With hybrid DFT (HSE06), we obtain for Sr2OsN4 (P21/m) a calculated minimum direct band gap of 2.77 eV, a calculated band gap including spin-orbit coupling of 2.74 eV and a calculated spin-orbit-corrected direct band-gap energy of 2.78 eV.